Computed values

| formula | system | method | minimum Cl-Cu distance [Å] | Bader partial charge on the Cl solute [e] | additional expansion perpendicular to the boundary plane vs. the clean boundary [Å] |
|---|---|---|---|---|---|
| Cl at the symmetric Σ11 (113)[1$\bar{1}$0] tilt GB in face-centered cubic Cu | substituting for Cu, 3.14 solute atoms per nm² | r2SCAN | 2.36 | -0.61 | 0.14 |